We ran GGA-PBE on GaAl₂Sb₃ (#44) (+2% uniaxial strain along [010]) and found that its longest distance from Ga to its first shell of neighbours is 2.711 Å and its mean transverse strain is -0.480 %. We ran r²SCAN on ScGaO3 (Cm) (-2.4% biaxial strain in the (010) plane) and found that its longest distance from Ga to its first shell of neighbours is 2.107 Å and its strain normal to the (010) plane is 1.404 %. We ran GGA-PBE on Ga2SbAs (Pmm2) (-1% biaxial strain in the (001) plane) and found that its longest distance from Ga to its first shell of neighbours is 2.678 Å and its strain normal to the (001) plane is 0.849 %. When In₂Ga₂SbBi₃ (#6) (-2.4% biaxial strain in the (001) plane) is calculated with GGA-PBEsol, the longest distance from Ga to its first shell of neighbours is 2.990 Å and the strain normal to the (001) plane is 3.334 %. We ran GGA-PBEsol on ordered In₀.₅Ga₀.₅AlO₃ (#8) (-1% biaxial strain in the (010) plane) and found that its longest distance from Ga to its first shell of neighbours is 2.101 Å and its strain normal to the (010) plane is 0.641 %. We ran r²SCAN on In3Ga2AlP6 (Cm) (+1% uniaxial strain along [100]) and found that its longest distance from Ga to its first shell of neighbours is 2.435 Å and its mean transverse strain is -0.218 %. We ran r²SCAN on ordered Ga₀.₁₂₅Al₀.₈₇₅P (#6) (+1% uniaxial strain along [010]) and found that its longest distance from Ga to its first shell of neighbours is 2.377 Å and its mean transverse strain is -0.243 %. When LaGaO₃ (#74) (-2.4% biaxial strain in the (010) plane) is calculated with GGA-PBEsol, the longest distance from Ga to its first shell of neighbours is 2.022 Å and the strain normal to the (010) plane is 2.481 %. When In6AlGaS8 (Amm2) (-2.4% biaxial strain in the (010) plane) is calculated with r²SCAN, the longest distance from Ga to its first shell of neighbours is 2.290 Å and the strain normal to the (010) plane is 3.054 %.